{"formula": "Li4Ba3Sb4", "sg": "Immm", "case": "r2SCAN structure, axes a < b < c", "xc": "LAK + Boltzmann transport with a constant mean free path", "remark": "the same calculation in r2SCAN missed its lab check; without dispersion, so weakly bound layers or chains may lie too far apart; its Fermi surface is small, so slight doping could change this greatly; it has a gap, or nearly one, in some functional, so may be no metal; a component's sign depends on the scattering that is assumed; so anisotropic that a polycrystal's value can lie far from the mean; numerically unsure, as it hardly conducts in one direction", "ordinary low-field Hall coefficient R_H for B ∥ a at 295 K (negative for electrons) [×10⁻¹⁰ m³/C]": 2310, "low-field Hall coefficient R_0 for H ∥ b at T = 295 K [×10⁻¹⁰ m³/C]": 3300, "normal Hall coefficient at 295 K in a weak magnetic field parallel to c (negative for n-type conduction) [×10⁻¹⁰ m³/C]": 47.1, "ordinary Hall coefficient R_0 in the weak-field limit at 295 K, averaged over directions (negative for electron-like carriers) [×10⁻¹⁰ m³/C]": 1890}
{"formula": "YHg3", "sg": "P63/mmc", "case": "r2SCAN structure", "xc": "PBEsol + Boltzmann transport with a constant mean free path", "remark": "the same calculation in r2SCAN missed its lab check; the mean Hall coefficient's sign depends on the scattering that is assumed", "ordinary low-field Hall coefficient R_H for B ∥ a at 295 K (negative for electrons) [×10⁻¹⁰ m³/C]": -1.28, "normal Hall coefficient at 295 K in a weak magnetic field parallel to c (negative for n-type conduction) [×10⁻¹⁰ m³/C]": 3.43, "ordinary Hall coefficient R_0 in the weak-field limit at 295 K, averaged over directions (negative for electron-like carriers) [×10⁻¹⁰ m³/C]": 0.290}
{"formula": "ScAu2", "sg": "I4/mmm", "case": "r2SCAN structure", "xc": "LAK + Boltzmann transport with a constant mean free path", "remark": "the same calculation in r2SCAN missed its lab check; the mean Hall coefficient's sign depends on the scattering that is assumed", "ordinary low-field Hall coefficient R_H for B ∥ a at 295 K (negative for electrons) [×10⁻¹⁰ m³/C]": -1.28, "normal Hall coefficient at 295 K in a weak magnetic field parallel to c (negative for n-type conduction) [×10⁻¹⁰ m³/C]": 3.18, "ordinary Hall coefficient R_0 in the weak-field limit at 295 K, averaged over directions (negative for electron-like carriers) [×10⁻¹⁰ m³/C]": 0.207}
{"formula": "Sc3Cu4Ge4", "sg": "Immm", "case": "r2SCAN structure, axes a < b < c", "xc": "r2SCAN + Boltzmann transport with a constant relaxation time", "remark": "this method missed its lab check on Hall coefficients for a constant mean free path; a component's sign depends on the scattering that is assumed; so anisotropic that a polycrystal's value can lie far from the mean", "ordinary low-field Hall coefficient R_H for B ∥ a at 295 K (negative for electrons) [×10⁻¹⁰ m³/C]": 5.71, "low-field Hall coefficient R_0 for H ∥ b at T = 295 K [×10⁻¹⁰ m³/C]": -2.06, "normal Hall coefficient at 295 K in a weak magnetic field parallel to c (negative for n-type conduction) [×10⁻¹⁰ m³/C]": 10.2, "ordinary Hall coefficient R_0 in the weak-field limit at 295 K, averaged over directions (negative for electron-like carriers) [×10⁻¹⁰ m³/C]": 4.63}
{"formula": "Mg2Ir5ZnB2", "sg": "P4/mbm", "case": "r2SCAN structure", "xc": "r2SCAN + Boltzmann transport with a constant relaxation time", "remark": "this method missed its lab check on Hall coefficients for a constant mean free path; a component's sign depends on the scattering that is assumed; so anisotropic that a polycrystal's value can lie far from the mean", "ordinary low-field Hall coefficient R_H for B ∥ a at 295 K (negative for electrons) [×10⁻¹⁰ m³/C]": 1.36, "normal Hall coefficient at 295 K in a weak magnetic field parallel to c (negative for n-type conduction) [×10⁻¹⁰ m³/C]": 1.50, "ordinary Hall coefficient R_0 in the weak-field limit at 295 K, averaged over directions (negative for electron-like carriers) [×10⁻¹⁰ m³/C]": 1.41}
{"formula": "TiRuSi", "sg": "Ima2", "case": "r2SCAN structure, axes c < a < b", "xc": "PBEsol + Boltzmann transport with a constant relaxation time", "remark": "the same calculation in r2SCAN missed its lab check on Hall coefficients for a constant mean free path; a component's sign depends on the scattering that is assumed; so anisotropic that a polycrystal's value can lie far from the mean", "ordinary low-field Hall coefficient R_H for B ∥ a at 295 K (negative for electrons) [×10⁻¹⁰ m³/C]": -2.25, "low-field Hall coefficient R_0 for H ∥ b at T = 295 K [×10⁻¹⁰ m³/C]": 7.17, "normal Hall coefficient at 295 K in a weak magnetic field parallel to c (negative for n-type conduction) [×10⁻¹⁰ m³/C]": -4.62, "ordinary Hall coefficient R_0 in the weak-field limit at 295 K, averaged over directions (negative for electron-like carriers) [×10⁻¹⁰ m³/C]": 0.102}
{"formula": "LuSi (lutetium monosilicide)", "sg": "Cmcm", "case": "r2SCAN structure, axes c < a < b", "xc": "r2SCAN+SOC + Boltzmann transport with a constant mean free path", "remark": "the same calculation in r2SCAN missed its lab check; so anisotropic that a polycrystal's value can lie far from the mean", "ordinary low-field Hall coefficient R_H for B ∥ a at 295 K (negative for electrons) [×10⁻¹⁰ m³/C]": 0.210, "low-field Hall coefficient R_0 for H ∥ b at T = 295 K [×10⁻¹⁰ m³/C]": 0.431, "normal Hall coefficient at 295 K in a weak magnetic field parallel to c (negative for n-type conduction) [×10⁻¹⁰ m³/C]": 1.48, "ordinary Hall coefficient R_0 in the weak-field limit at 295 K, averaged over directions (negative for electron-like carriers) [×10⁻¹⁰ m³/C]": 0.706}
{"formula": "Ta6Ga5", "sg": "P63/mmc", "case": "r2SCAN structure", "xc": "PBEsol + Boltzmann transport with a constant relaxation time", "remark": "the same calculation in r2SCAN missed its lab check on Hall coefficients for a constant mean free path", "ordinary low-field Hall coefficient R_H for B ∥ a at 295 K (negative for electrons) [×10⁻¹⁰ m³/C]": 10.3, "normal Hall coefficient at 295 K in a weak magnetic field parallel to c (negative for n-type conduction) [×10⁻¹⁰ m³/C]": 8.21, "ordinary Hall coefficient R_0 in the weak-field limit at 295 K, averaged over directions (negative for electron-like carriers) [×10⁻¹⁰ m³/C]": 9.60}
{"formula": "RhSn2", "sg": "I4/mcm", "case": "r2SCAN structure", "xc": "r2SCAN + Boltzmann transport with a constant relaxation time", "remark": "this method missed its lab check on Hall coefficients for a constant mean free path", "ordinary low-field Hall coefficient R_H for B ∥ a at 295 K (negative for electrons) [×10⁻¹⁰ m³/C]": 3.62, "normal Hall coefficient at 295 K in a weak magnetic field parallel to c (negative for n-type conduction) [×10⁻¹⁰ m³/C]": 0.596, "ordinary Hall coefficient R_0 in the weak-field limit at 295 K, averaged over directions (negative for electron-like carriers) [×10⁻¹⁰ m³/C]": 2.61}
{"formula": "AuGa", "sg": "Pnma", "case": "r2SCAN structure, axes b < a < c", "xc": "PBEsol + Boltzmann transport with a constant relaxation time", "remark": "the same calculation in r2SCAN missed its lab check on Hall coefficients for a constant mean free path; so anisotropic that a polycrystal's value can lie far from the mean", "ordinary low-field Hall coefficient R_H for B ∥ a at 295 K (negative for electrons) [×10⁻¹⁰ m³/C]": 0.367, "low-field Hall coefficient R_0 for H ∥ b at T = 295 K [×10⁻¹⁰ m³/C]": -0.752, "normal Hall coefficient at 295 K in a weak magnetic field parallel to c (negative for n-type conduction) [×10⁻¹⁰ m³/C]": -0.239, "ordinary Hall coefficient R_0 in the weak-field limit at 295 K, averaged over directions (negative for electron-like carriers) [×10⁻¹⁰ m³/C]": -0.208}
{"formula": "Pd5HgP", "sg": "P4/mmm", "case": "r2SCAN structure", "xc": "HSE06 + Boltzmann transport with a constant relaxation time", "remark": "the same calculation in r2SCAN missed its lab check on Hall coefficients for a constant mean free path; the mean Hall coefficient's sign depends on the scattering that is assumed", "ordinary low-field Hall coefficient R_H for B ∥ a at 295 K (negative for electrons) [×10⁻¹⁰ m³/C]": 0.685, "normal Hall coefficient at 295 K in a weak magnetic field parallel to c (negative for n-type conduction) [×10⁻¹⁰ m³/C]": -1.62, "ordinary Hall coefficient R_0 in the weak-field limit at 295 K, averaged over directions (negative for electron-like carriers) [×10⁻¹⁰ m³/C]": -0.083}
{"formula": "hexagonal dipalladium silicide", "case": "r2SCAN structure", "xc": "r2SCAN + Boltzmann transport with a constant mean free path", "remark": "this method missed its lab check; the mean Hall coefficient's sign depends on the scattering that is assumed; the bands' parts of the mean Hall coefficient nearly cancel, so unequal scattering could change even its sign", "ordinary low-field Hall coefficient R_H for B ∥ a at 295 K (negative for electrons) [×10⁻¹⁰ m³/C]": 5.77, "normal Hall coefficient at 295 K in a weak magnetic field parallel to c (negative for n-type conduction) [×10⁻¹⁰ m³/C]": -4.72, "ordinary Hall coefficient R_0 in the weak-field limit at 295 K, averaged over directions (negative for electron-like carriers) [×10⁻¹⁰ m³/C]": 2.27}
{"formula": "ZrTe", "sg": "P-6m2", "case": "r2SCAN structure", "xc": "r2SCAN+SOC + Boltzmann transport with a constant mean free path", "remark": "the same calculation in r2SCAN missed its lab check; its Fermi surface is small, so slight doping could change this greatly; a component's sign depends on the scattering that is assumed", "ordinary low-field Hall coefficient R_H for B ∥ a at 295 K (negative for electrons) [×10⁻¹⁰ m³/C]": 191, "normal Hall coefficient at 295 K in a weak magnetic field parallel to c (negative for n-type conduction) [×10⁻¹⁰ m³/C]": 0.923, "ordinary Hall coefficient R_0 in the weak-field limit at 295 K, averaged over directions (negative for electron-like carriers) [×10⁻¹⁰ m³/C]": 128}
{"formula": "α-gold monoselenide", "sg": "C2/m", "case": "r2SCAN structure, axes b < c < a", "xc": "HSE06 + Boltzmann transport with a constant mean free path", "remark": "the same calculation in r2SCAN missed its lab check; without dispersion, so weakly bound layers or chains may lie too far apart; its Fermi surface is small, so slight doping could change this greatly; a component's sign depends on the scattering that is assumed; so anisotropic that a polycrystal's value can lie far from the mean; numerically unsure, as it hardly conducts in one direction", "ordinary Hall coefficient R_0 in the weak-field limit at 295 K, averaged over directions (negative for electron-like carriers) [×10⁻¹⁰ m³/C]": -32.3}
{"formula": "Nb7P4", "sg": "C2/m", "case": "r2SCAN structure, axes b < c < a", "xc": "LAK + Boltzmann transport with a constant mean free path", "remark": "the same calculation in r2SCAN missed its lab check", "ordinary Hall coefficient R_0 in the weak-field limit at 295 K, averaged over directions (negative for electron-like carriers) [×10⁻¹⁰ m³/C]": -2.54}
{"formula": "ZrNiH", "sg": "Cmcm", "case": "r2SCAN structure, axes a < c < b", "xc": "r2SCAN+SOC + Boltzmann transport with a constant relaxation time", "remark": "the same calculation in r2SCAN missed its lab check on Hall coefficients for a constant mean free path; so anisotropic that a polycrystal's value can lie far from the mean", "ordinary low-field Hall coefficient R_H for B ∥ a at 295 K (negative for electrons) [×10⁻¹⁰ m³/C]": -0.582, "low-field Hall coefficient R_0 for H ∥ b at T = 295 K [×10⁻¹⁰ m³/C]": 0.370, "normal Hall coefficient at 295 K in a weak magnetic field parallel to c (negative for n-type conduction) [×10⁻¹⁰ m³/C]": 2.41, "ordinary Hall coefficient R_0 in the weak-field limit at 295 K, averaged over directions (negative for electron-like carriers) [×10⁻¹⁰ m³/C]": 0.732}